DFT-r2SCAN run on AuCl6Ge2Li (No. 148) finished: modulus of rigidity (G) = 5 GPa, elastic modulus = 14 GPa